At the r2SCAN with HSE06 band edges level, an interstitial Mn atom (Mn_{i}) in rhombohedral indium gallium zinc oxide (R3m) (optimal growth conditions for doping, Mn at -0.93 eV on a chemical-potential scale where the pure element is 0) (remark: a lower state may be missing; not checked against measurements) shows a formation energy with Fermi level at valence band top (charge +2) of -3.02 eV. According to r2SCAN with HSE06 band edges, a Sb atom occupying a B lattice site (Sb_{B}) in cubic boron phosphide (under the most favourable growth conditions for the dopant, Δμ_Sb = 0 eV and Δμ_B = -0.96 eV relative to the elemental phases) (remark: not converged with the cell's size; an unsure finite-size correction; not checked against measurements) has a formation energy with Fermi level at valence band top (charge +2) of 3.53 eV and a formation energy with Fermi level in mid gap of 5.49 eV. At the r2SCAN with HSE06 band edges level, an interstitial Mg atom (Mg_{i}) in rutile titanium dioxide (P42/mnm) (optimal growth conditions for doping, Mg at -2.63 eV on a chemical-potential scale where the pure element is 0) (remark: a lower state may be missing; not checked against measurements) shows a formation energy with Fermi level at valence band top (charge +2) of -4.40 eV and a formation energy with Fermi level in mid gap of -1.02 eV. According to r2SCAN with HSE06 band edges, interstitial Mo in wurtzite ZnO (P63mc) (in the growth that favours it most, with chemical potentials relative to the elements of -0.07 eV for Mo) (remark: a lower state may be missing; an unsure finite-size correction; not checked against measurements) has a formation energy with Fermi level at valence band top (charge +3) of -1.75 eV. According to r2SCAN with HSE06 band edges, an As atom occupying an O lattice site (As_{O}) in baddeleyite (zirconia) (4e site, 3×Zr + 1×O coordination, d_avg = 2.21 Å, optimal growth limit for incorporation, with μ_As − μ_As(elemental) = -0.21 eV and μ_O − μ_O(elemental) = -4.39 eV) (remark: an unsure finite-size correction; not checked against measurements) has a formation energy with Fermi level at valence band top (charge +5) of -8.49 eV and a formation energy with Fermi level at valence band top (charge +4) of -5.83 eV. According to r2SCAN with HSE06 band edges, a Cu atom occupying a Hf lattice site (Cu_{Hf}) in ferroelectric orthorhombic hafnium oxide (under the most favourable growth conditions for the dopant, Δμ_Cu = -0.47 eV and Δμ_Hf = -9.15 eV relative to the elemental phases) (remark: not checked against measurements) has a formation energy with Fermi level at valence band top (charge -2) of 6.43 eV, a formation energy with Fermi level at valence band top (charge -3) of 10.28 eV and a formation energy with Fermi level in mid gap of 0.35 eV. At the r2SCAN+rVV10 with HSE06 band edges level, a Re atom occupying an In lattice site (Re_{In}) in zincblende indium phosphide (F-43m) (under the most favourable growth conditions for the dopant, Δμ_Re = -0.15 eV and Δμ_In = -0.05 eV relative to the elemental phases) (remark: not checked against measurements) shows a formation energy with Fermi level at valence band top (charge +2) of 1.73 eV, a formation energy with Fermi level at valence band top (charge +1) of 1.95 eV, a formation energy with Fermi level at valence band top (charge 0) of 2.50 eV, a formation energy with Fermi level at valence band top (charge -1) of 4.14 eV, a formation energy with Fermi level at valence band top (charge -2) of 6.03 eV and a formation energy with Fermi level in mid gap of 2.50 eV. At the r2SCAN with HSE06 band edges level, interstitial Mg in 3C-SiC (F-43m) (in the growth that favours it most, with chemical potentials relative to the elements of -0.01 eV for Mg) (remark: a lower state may be missing; not checked against measurements) shows a formation energy with Fermi level at valence band top (charge +2) of 2.33 eV and a formation energy with Fermi level in mid gap of 4.56 eV. At the r2SCAN with HSE06 band edges level, interstitial Ti in ferroelectric LiNbO3 (R3c) (in the growth that favours it most, with chemical potentials relative to the elements of -2.89 eV for Ti) (remark: a lower state may be missing; not checked against measurements) shows a formation energy with Fermi level at valence band top (charge +2) of -6.20 eV. At the r2SCAN with HSE06 band edges level, an interstitial Li atom (Li_{i}) in zincblende aluminum arsenide (F-43m) (optimal growth conditions for doping, Li at -0.69 eV on a chemical-potential scale where the pure element is 0) (remark: a lower state may be missing; not checked against measurements) shows a formation energy with Fermi level at valence band top (charge +1) of -0.86 eV and a formation energy with Fermi level in mid gap of 0.19 eV. According to r2SCAN with HSE06 band edges, interstitial Mo in zinc-blende CdS (F-43m) (in the growth that favours it most, with chemical potentials relative to the elements of 0 eV for Mo) (remark: a lower state may be missing; the defect may not keep this charge in a larger cell; an unsure finite-size correction; not checked against measurements) has a formation energy with Fermi level at valence band top (charge +5) of 0.21 eV. According to r2SCAN with HSE06 band edges, a Gd atom occupying a Si lattice site (Gd_{Si}) in orthorhombic disilicon dinitride oxide (Cmc21) (under the most favourable growth conditions for the dopant, Δμ_Gd = -3.93 eV and Δμ_Si = -1.6 eV relative to the elemental phases) (remark: not converged with the cell's size; an unsure finite-size correction; the guest's 4f shell is frozen; not checked against measurements) has a formation energy with Fermi level at valence band top (charge +3) of 4.23 eV. At the r2SCAN+rVV10 with HSE06 band edges level, a S atom occupying a Se lattice site (S_{Se}) in 2H-tungsten diselenide (under the most favourable growth conditions for the dopant, Δμ_S = -0.45 eV and Δμ_Se = 0 eV relative to the elemental phases) (remark: not checked against measurements) shows a formation energy with Fermi level at valence band top (charge 0) of 0.01 eV and a formation energy with Fermi level in mid gap of 0.01 eV. At the r2SCAN+rVV10 with HSE06 band edges level, interstitial Ti in 2H-MoS2 (P63/mmc) (in the growth that favours it most, with chemical potentials relative to the elements of -1.96 eV for Ti) (remark: not converged with the cell's size; a lower state may be missing; not checked against measurements) shows a formation energy with Fermi level at valence band top (charge 0) of 3.44 eV. According to r2SCAN with HSE06 band edges, interstitial W in bixbyite In2O3 (Ia-3) (in the growth that favours it most, with chemical potentials relative to the elements of -0.2 eV for W) (remark: a lower state may be missing; an unsure finite-size correction; not checked against measurements) has a formation energy with Fermi level at valence band top (charge +5) of -7.11 eV, a formation energy with Fermi level at valence band top (charge +4) of -5.55 eV and a formation energy with Fermi level at valence band top (charge +3) of -3.13 eV. According to r2SCAN with HSE06 band edges + a hydrogenic model with r2SCAN's band mass, an interstitial Mg atom (Mg_{i}) in tetragonal barium titanate (P4mm) (optimal growth conditions for doping, Mg at -0.55 eV on a chemical-potential scale where the pure element is 0) (remark: the perfect host is probably unstable at 0 K; a lower state may be missing; not checked against measurements) has a formation energy with Fermi level at valence band top (charge +1) of -0.22 eV and a formation energy with Fermi level at valence band top (charge 0) of 3.08 eV. At the r2SCAN with HSE06 band edges level, an interstitial As atom (As_{i}) in monoclinic InAl7N8 (Cm) (ordered alloy, As chemical potential of -0.78 eV with respect to elemental arsenic) (remark: a lower state may be missing; not checked against measurements) shows a formation energy with Fermi level at valence band top (charge +1) of 5.96 eV, a formation energy with Fermi level at valence band top (charge 0) of 8.23 eV and a formation energy with Fermi level in mid gap of 8.22 eV. At the r2SCAN with HSE06 band edges level, a Pb atom occupying a Zr lattice site (Pb_{Zr}) in orthorhombic HZO (Cmmm) (under the most favourable growth conditions for the dopant, Δμ_Pb = -1.39 eV and Δμ_Zr = -9.04 eV relative to the elemental phases) (remark: the host itself is unstable; the chemical potentials are unsure; not checked against measurements) shows a formation energy with Fermi level at valence band top (charge 0) of 0.79 eV, a formation energy with Fermi level at valence band top (charge -1) of 3.88 eV, a formation energy with Fermi level at valence band top (charge -2) of 6.59 eV and a formation energy with Fermi level in mid gap of 0.79 eV. According to r2SCAN with HSE06 band edges, an As atom occupying a Si lattice site (As_{Si}) in β-silicon nitride (under the most favourable growth conditions for the dopant, Δμ_As = 0 eV and Δμ_Si = -1.6 eV relative to the elemental phases) (remark: not checked against measurements) has a formation energy with Fermi level at valence band top (charge +1) of 1.21 eV, a formation energy with Fermi level at valence band top (charge 0) of 4.77 eV, a formation energy with Fermi level at valence band top (charge -1) of 7.42 eV, a formation energy with Fermi level at valence band top (charge -2) of 12.43 eV and a formation energy with Fermi level in mid gap of 4.09 eV. According to r2SCAN with HSE06 band edges, a H atom occupying a Ge lattice site (H_{Ge}) in tetragonal GeSi3 (P-4m2) (ordered alloy, under the most favorable growth conditions for the defect, Δμ_H = -0.71 eV and Δμ_Ge = 0 eV relative to the elemental phases) (remark: not checked against measurements) has a formation energy with Fermi level at valence band top (charge 0) of 3.92 eV, a formation energy with Fermi level at valence band top (charge -1) of 4.66 eV and a formation energy with Fermi level in mid gap of 3.92 eV. At the r2SCAN+rVV10 with HSE06 band edges level, an I atom occupying a Te lattice site (I_{Te}) in α-germanium telluride (R3m) (under the most favourable growth conditions for the dopant, Δμ_I = -1.06 eV and Δμ_Te = -0.08 eV relative to the elemental phases) (remark: not checked against measurements) shows a formation energy with Fermi level at valence band top (charge +1) of 1.17 eV and a formation energy with Fermi level in mid gap of 1.53 eV. At the r2SCAN with HSE06 band edges + a polaron self-interaction correction level, Ga on Y's site in YAl3N4 (Cm) (an ordered alloy, in the growth that favours it most, with chemical potentials relative to the elements of 0 eV for Ga and -2.62 eV for Y) (remark: the host itself is unstable; the chemical potentials are unsure; not checked against measurements) shows a formation energy with Fermi level at valence band top (charge +1) of -2.61 eV. At the r2SCAN with HSE06 band edges + a hydrogenic model with r2SCAN's band mass level, interstitial Na in zinc-blende GaAs (F-43m) (in the growth that favours it most, with chemical potentials relative to the elements of -0.61 eV for Na) (remark: a lower state may be missing; not checked against measurements) shows a formation energy with Fermi level at valence band top (charge 0) of 1.90 eV. At the r2SCAN with HSE06 band edges level, an interstitial Fe atom (Fe_{i}) in w-indium nitride (with Δμ_Fe = -0.05 eV relative to the elemental phase) (remark: an unsure finite-size correction; a lower state may be missing; not checked against measurements) shows a formation energy with Fermi level at valence band top (charge +3) of -0.18 eV, a formation energy with Fermi level at valence band top (charge +2) of -0.08 eV and a formation energy with Fermi level in mid gap of 0.60 eV. According to r2SCAN with HSE06 band edges, N on O's site in α-TeO2 (P41212) (in the growth that favours it most, with chemical potentials relative to the elements of -1.03 eV for N and -1.58 eV for O) (remark: not checked against measurements) has a formation energy with Fermi level at valence band top (charge +4) of -1.19 eV, a formation energy with Fermi level at valence band top (charge +3) of -0.07 eV, a formation energy with Fermi level at valence band top (charge +2) of 1.09 eV, a formation energy with Fermi level at valence band top (charge 0) of 3.99 eV, a formation energy with Fermi level at valence band top (charge -1) of 5.29 eV and a formation energy with Fermi level in mid gap of 3.20 eV.